| formula | symmetry | system | theory | remark | result |
|---|---|---|---|---|---|
| ZrC | Fm-3m | chromium at an interstitial site | DFT-r2SCAN | not checked against measurements | dissolution energy of Cr, referenced to bulk Cr 6.13 eV |
| amorphous mixed oxide of indium, gallium and zinc in the atomic proportions 1:1:4 | - | O atom (of a hydroxyl; neighbours Zn at 2.03 Å (which has 5 O), Zn at 2.06 Å (4 O), In at 2.33 Å (6 O); H at 0.997 Å; 1.0 Å from the defect) at interstitial H (charge +1; as a hydroxyl; nearest metals Zn at 2.4 Å, In at 2.5 Å, Zn at 2.5 Å, In at 2.6 Å and Zn at 2.7 Å) | LAK on r²SCAN geometries | such values missed their lab check; a learned potential made the glass; includes a lasting rearrangement of the glass | ¹⁷O quadrupole coupling constant (C_Q) -5.19 MHz; quadrupolar asymmetry parameter η_Q 0.56 |